Computed values

Formula & Case & Theory & Density of states within about 0.2 eV of the Fermi level [states/eV per atom] & Spin polarisation near the Fermi level [%] & Largest spin moment on one atom [μB] \\
\hline
CeTe & (110) film, about 8 Å thick & LDA & 4.309 & 78.78 & 1.106 \\